DFT results

ordered In$_{0.4}$Al$_{0.6}$Sb$_{0.2}$As$_{0.8}$ in Cm, No. 8; r2SCAN; density: 4.660 g/cm³; mean distance to the nearest neighbour: 2.517 Å; lattice constant a: 21.90 Å; lattice constant b: 4.187 Å; lattice constant c: 5.903 Å; β of the conventional cell: 105.4 °
YCaNa$_{3}$Se$_{4}$ in P$\bar{4}$3m, No. 215; SevenNet-l3i5 (machine-learned potential); bulk modulus: 32 GPa
Cs2Pb2Cl3Br3 in Pmmm; SevenNet-0 (machine-learned potential); shear modulus (Hill average): 7.31 GPa; Young's modulus (Hill average): 19.59 GPa
TlGaSeTe in R3m; LDA (remark: without LO-TO splitting); highest zone-center phonon: 239 cm-1